Computed values

* Zr3Rh2IrZn3 in P-62m: r2SCAN meta-GGA volume 16.9 Å³/atom